First-principles data

* Li4Rh2GaPb (space group I-42d): GGA-PBE mean atomic volume 15 Å3/atom
* LaCu3Al4O12 (space group Im-3): r²SCAN mean atomic volume 9 Å3/atom
* Br6 Cr1 Fe2 (space group Pnnm, orthorhombic): r2SCAN+U+rVV10 mean atomic volume 25 Å3/atom
* Au1 Ba1 F1 (space group P4/nmm, tetragonal): HSE mean atomic volume 25 Å3/atom